{"compound": "Rh", "space_group": "Amm2", "method": "DFT-r2SCAN", "weighted surface energy of the Wulff shape [J/m²]": 1.93, "dominant facet family's share of the equilibrium crystal shape (ECS) area [%]": 42, "equilibrium morphology flatness": 1.72, "elongation of the crystal's equilibrium form": 1.04, "formation energy of a 5 nm nanoparticle [eV per atom]": 0.315}
{"compound": "B5 Na1 Sc1 Zr2", "space_group": "P-3m1", "system": "face: (1 1 4)", "method": "DFT-r2SCAN", "weighted surface energy of the Wulff shape [J/m²]": 0.89, "dominant facet family's share of the equilibrium crystal shape (ECS) area [%]": 74, "elongation of the crystal's equilibrium form": 1}
{"compound": "RbLa4As2Te3", "space_group": "R-3m", "method": "DFT-r2SCAN", "weighted surface energy of the Wulff shape [J/m²]": 0.44, "dominant facet family's share of the equilibrium crystal shape (ECS) area [%]": 83, "equilibrium morphology flatness": 1.28, "elongation of the crystal's equilibrium form": 1, "Wadell sphericity of the Wulff polyhedron": 0.83, "formation energy of a 5 nm nanoparticle [eV per atom]": -1.676}
{"compound": "Ge2 K1 Li1 S6 Y2", "space_group": "P21/m", "method": "r2SCAN+rVV10", "weighted surface energy of the Wulff shape [J/m²]": 0.38, "dominant facet family's share of the equilibrium crystal shape (ECS) area [%]": 30, "equilibrium morphology flatness": 1.12, "elongation of the crystal's equilibrium form": 2.07, "Wadell sphericity of the Wulff polyhedron": 0.83, "formation energy of a 5 nm nanoparticle [eV per atom]": -1.408}
{"compound": "Ge1 Sc8 Te12", "space_group": "P-3m1", "method": "r2SCAN+rVV10", "weighted surface energy of the Wulff shape [J/m²]": 0.39, "dominant facet family's share of the equilibrium crystal shape (ECS) area [%]": 45, "equilibrium morphology flatness": 2.43, "elongation of the crystal's equilibrium form": 1, "Wadell sphericity of the Wulff polyhedron": 0.78, "formation energy of a 5 nm nanoparticle [eV per atom]": -1.136}
{"compound": "In2 Na1 Rb4 Se8 Ta1", "space_group": "P42/nmc", "method": "r2SCAN+rVV10", "weighted surface energy of the Wulff shape [J/m²]": 0.37, "dominant facet family's share of the equilibrium crystal shape (ECS) area [%]": 33, "equilibrium morphology flatness": 1, "elongation of the crystal's equilibrium form": 1.61, "Wadell sphericity of the Wulff polyhedron": 0.92, "formation energy of a 5 nm nanoparticle [eV per atom]": -1.095}
{"compound": "LiYF4", "space_group": "I41/a", "method": "DFT-r2SCAN", "weighted surface energy of the Wulff shape [J/m²]": 0.67, "dominant facet family's share of the equilibrium crystal shape (ECS) area [%]": 58, "equilibrium morphology flatness": 1, "elongation of the crystal's equilibrium form": 1.14, "Wadell sphericity of the Wulff polyhedron": 0.93, "formation energy of a 5 nm nanoparticle [eV per atom]": -3.994}
{"compound": "Fe2 Hg3 Mn2 Rh5", "space_group": "Pmmm", "method": "DFT-r2SCAN", "weighted surface energy of the Wulff shape [J/m²]": 0.75, "dominant facet family's share of the equilibrium crystal shape (ECS) area [%]": 67, "equilibrium morphology flatness": 3.98, "elongation of the crystal's equilibrium form": 1, "Wadell sphericity of the Wulff polyhedron": 0.67, "formation energy of a 5 nm nanoparticle [eV per atom]": -0.082}
{"compound": "CuSb2Te", "space_group": "P-3m1", "method": "r2SCAN+D4", "weighted surface energy of the Wulff shape [J/m²]": 0.31, "equilibrium morphology flatness": 1.52, "elongation of the crystal's equilibrium form": 1, "formation energy of a 5 nm nanoparticle [eV per atom]": 0.054}
{"compound": "Cs1 Cu6 O8", "space_group": "Pmmm", "method": "DFT-r2SCAN", "remark": "with most of the surface rearranged", "weighted surface energy of the Wulff shape [J/m²]": 0.41, "dominant facet family's share of the equilibrium crystal shape (ECS) area [%]": 47, "equilibrium morphology flatness": 2.16, "elongation of the crystal's equilibrium form": 1.51, "Wadell sphericity of the Wulff polyhedron": 0.77, "formation energy of a 5 nm nanoparticle [eV per atom]": -0.750}
{"compound": "Cu2V2Mo7S18", "space_group": "C2/m", "method": "DFT-r2SCAN", "weighted surface energy of the Wulff shape [J/m²]": 0.54, "dominant facet family's share of the equilibrium crystal shape (ECS) area [%]": 47, "equilibrium morphology flatness": 4.08, "elongation of the crystal's equilibrium form": 1.01, "formation energy of a 5 nm nanoparticle [eV per atom]": -0.821}
{"compound": "Cs2 Sn1 Te3", "space_group": "Cmce", "method": "r2SCAN+rVV10", "weighted surface energy of the Wulff shape [J/m²]": 0.27, "dominant facet family's share of the equilibrium crystal shape (ECS) area [%]": 30, "equilibrium morphology flatness": 1, "elongation of the crystal's equilibrium form": 1.14, "Wadell sphericity of the Wulff polyhedron": 0.93, "formation energy of a 5 nm nanoparticle [eV per atom]": -0.784}
{"compound": "Cs1 K1 O1", "space_group": "P213", "method": "r2SCAN+rVV10", "weighted surface energy of the Wulff shape [J/m²]": 0.30, "equilibrium morphology flatness": 1, "elongation of the crystal's equilibrium form": 1, "Wadell sphericity of the Wulff polyhedron": 0.93, "formation energy of a 5 nm nanoparticle [eV per atom]": -1.097}
{"compound": "Co4 Ga6 K1", "space_group": "Cmmm", "method": "DFT-r2SCAN", "weighted surface energy of the Wulff shape [J/m²]": 0.62, "dominant facet family's share of the equilibrium crystal shape (ECS) area [%]": 49, "equilibrium morphology flatness": 2.49, "elongation of the crystal's equilibrium form": 1.04, "Wadell sphericity of the Wulff polyhedron": 0.81, "formation energy of a 5 nm nanoparticle [eV per atom]": 0.045}
{"compound": "Bi3 In1 S6", "space_group": "Ia-3", "method": "r2SCAN+rVV10", "weighted surface energy of the Wulff shape [J/m²]": 0.40, "equilibrium morphology flatness": 1, "elongation of the crystal's equilibrium form": 1, "Wadell sphericity of the Wulff polyhedron": 0.94, "formation energy of a 5 nm nanoparticle [eV per atom]": -0.392}
{"compound": "Li2 O4 S1", "space_group": "Fd-3m", "method": "DFT-r2SCAN", "remark": "with most of the surface rearranged", "weighted surface energy of the Wulff shape [J/m²]": 0.29, "dominant facet family's share of the equilibrium crystal shape (ECS) area [%]": 90, "equilibrium morphology flatness": 1, "elongation of the crystal's equilibrium form": 1, "Wadell sphericity of the Wulff polyhedron": 0.95, "formation energy of a 5 nm nanoparticle [eV per atom]": -1.926}
{"compound": "Mo1 O3", "space_group": "R-3", "method": "DFT-r2SCAN", "weighted surface energy of the Wulff shape [J/m²]": 0.22, "dominant facet family's share of the equilibrium crystal shape (ECS) area [%]": 94, "equilibrium morphology flatness": 1.18, "elongation of the crystal's equilibrium form": 1, "Wadell sphericity of the Wulff polyhedron": 0.82, "formation energy of a 5 nm nanoparticle [eV per atom]": -1.972}
{"compound": "C2 Cu10 Ni5", "space_group": "P-3m1", "method": "DFT-r2SCAN", "weighted surface energy of the Wulff shape [J/m²]": 0.67, "dominant facet family's share of the equilibrium crystal shape (ECS) area [%]": 76, "equilibrium morphology flatness": 5.84, "elongation of the crystal's equilibrium form": 1, "Wadell sphericity of the Wulff polyhedron": 0.56, "formation energy of a 5 nm nanoparticle [eV per atom]": 0.183}
{"compound": "O10 Rb1 Ta1 Ti2 Y2", "space_group": "P21/c", "method": "DFT-r2SCAN", "weighted surface energy of the Wulff shape [J/m²]": 0.57, "dominant facet family's share of the equilibrium crystal shape (ECS) area [%]": 58, "equilibrium morphology flatness": 2.85, "elongation of the crystal's equilibrium form": 1.02, "Wadell sphericity of the Wulff polyhedron": 0.71, "formation energy of a 5 nm nanoparticle [eV per atom]": -3.293}
{"compound": "zinc-blende AlAs", "space_group": "F-43m", "method": "r2SCAN+rVV10", "weighted surface energy of the Wulff shape [J/m²]": 0.99, "dominant facet family's share of the equilibrium crystal shape (ECS) area [%]": 98, "equilibrium morphology flatness": 1, "elongation of the crystal's equilibrium form": 1, "Wadell sphericity of the Wulff polyhedron": 0.91, "formation energy of a 5 nm nanoparticle [eV per atom]": -0.423}
{"compound": "Al1 Ru2 Zr1", "space_group": "Fm-3m", "method": "DFT-r2SCAN", "weighted surface energy of the Wulff shape [J/m²]": 2.30, "equilibrium morphology flatness": 1, "elongation of the crystal's equilibrium form": 1, "Wadell sphericity of the Wulff polyhedron": 0.96, "formation energy of a 5 nm nanoparticle [eV per atom]": -0.464}
{"compound": "As2 Cs4 Ni1", "space_group": "R-3m", "method": "DFT-r2SCAN", "weighted surface energy of the Wulff shape [J/m²]": 0.16, "dominant facet family's share of the equilibrium crystal shape (ECS) area [%]": 62, "equilibrium morphology flatness": 1.22, "elongation of the crystal's equilibrium form": 1, "Wadell sphericity of the Wulff polyhedron": 0.84, "formation energy of a 5 nm nanoparticle [eV per atom]": -0.377}
{"compound": "Ag14Te", "space_group": "P4/nmm", "method": "r2SCAN+rVV10", "weighted surface energy of the Wulff shape [J/m²]": 0.76, "dominant facet family's share of the equilibrium crystal shape (ECS) area [%]": 51, "equilibrium morphology flatness": 2.46, "elongation of the crystal's equilibrium form": 1, "Wadell sphericity of the Wulff polyhedron": 0.81, "formation energy of a 5 nm nanoparticle [eV per atom]": 0.117}
{"compound": "NaSr2Ti3ON5", "space_group": "P4/nmm", "method": "DFT-r2SCAN", "weighted surface energy of the Wulff shape [J/m²]": 0.87, "dominant facet family's share of the equilibrium crystal shape (ECS) area [%]": 52, "equilibrium morphology flatness": 2.26, "elongation of the crystal's equilibrium form": 1, "Wadell sphericity of the Wulff polyhedron": 0.81, "formation energy of a 5 nm nanoparticle [eV per atom]": -1.646}
{"compound": "Heusler Pd2MnGe", "space_group": "Fm-3m", "method": "DFT-r2SCAN", "weighted surface energy of the Wulff shape [J/m²]": 1.09, "equilibrium morphology flatness": 1, "elongation of the crystal's equilibrium form": 1, "formation energy of a 5 nm nanoparticle [eV per atom]": -0.293}
{"compound": "BaTaReO7", "space_group": "R-3", "method": "DFT-r2SCAN", "remark": "with most of the surface rearranged", "weighted surface energy of the Wulff shape [J/m²]": 0.28, "dominant facet family's share of the equilibrium crystal shape (ECS) area [%]": 47, "equilibrium morphology flatness": 2.25, "elongation of the crystal's equilibrium form": 1, "Wadell sphericity of the Wulff polyhedron": 0.81, "formation energy of a 5 nm nanoparticle [eV per atom]": -2.600}
{"compound": "Er2CdS4", "space_group": "Fd-3m", "method": "DFT-r2SCAN", "weighted surface energy of the Wulff shape [J/m²]": 0.75, "equilibrium morphology flatness": 1, "elongation of the crystal's equilibrium form": 1, "Wadell sphericity of the Wulff polyhedron": 0.96, "formation energy of a 5 nm nanoparticle [eV per atom]": -1.819}
{"compound": "bcc Ag", "method": "r2SCAN+rVV10", "weighted surface energy of the Wulff shape [J/m²]": 1.23, "equilibrium morphology flatness": 1, "elongation of the crystal's equilibrium form": 1, "Wadell sphericity of the Wulff polyhedron": 0.97, "formation energy of a 5 nm nanoparticle [eV per atom]": 0.198, "experiment": "Ag (Fm-3m): mean surface energy 1.14 J/m²"}
{"compound": "N3 Y2 Zr2", "space_group": "R-3m", "method": "DFT-r2SCAN", "weighted surface energy of the Wulff shape [J/m²]": 1.16, "dominant facet family's share of the equilibrium crystal shape (ECS) area [%]": 51, "equilibrium morphology flatness": 1.17, "elongation of the crystal's equilibrium form": 1, "Wadell sphericity of the Wulff polyhedron": 0.87, "formation energy of a 5 nm nanoparticle [eV per atom]": -1.464}
{"compound": "K2Pd5AlAs2", "space_group": "I4/mmm", "method": "DFT-r2SCAN", "weighted surface energy of the Wulff shape [J/m²]": 0.20, "dominant facet family's share of the equilibrium crystal shape (ECS) area [%]": 83, "equilibrium morphology flatness": 9.05, "elongation of the crystal's equilibrium form": 1, "Wadell sphericity of the Wulff polyhedron": 0.46}
{"compound": "Al4 Bi1 Ti6", "space_group": "P4/nmm", "method": "DFT-r2SCAN", "weighted surface energy of the Wulff shape [J/m²]": 1.10, "dominant facet family's share of the equilibrium crystal shape (ECS) area [%]": 52, "elongation of the crystal's equilibrium form": 1}
{"compound": "B20 Pb2 Sc4 Zr7", "space_group": "P-6m2", "method": "DFT-r2SCAN", "weighted surface energy of the Wulff shape [J/m²]": 1.02, "dominant facet family's share of the equilibrium crystal shape (ECS) area [%]": 75, "equilibrium morphology flatness": 6.28, "elongation of the crystal's equilibrium form": 1, "Wadell sphericity of the Wulff polyhedron": 0.56}